DFT results

CHF3 on a Si(100)-(2×1) slab whose dimers each hold one OH and one H, with all OH on the same side of the row, non-dissociative adsorption, θ = 0.85 nm⁻² by rev-vdW-DF2//r2SCAN+rVV10 (remark: not checked against measurements) => adsorbate binding energy Eb (more negative = stronger binding) -0.26 eV
Ta(NMe2)5 adsorbed on hydroxylated monoclinic ZrO2(-111), with 4.5 bridging OH per nm², coverage 0.75 per nm², intact by rev-vdW-DF2//r2SCAN+rVV10 (remark: not checked against measurements; at best metastable, as a reacted form is lower in r2SCAN+rVV10; a bond of the surface opens) => adsorbate binding energy Eb (more negative = stronger binding) -1.16 eV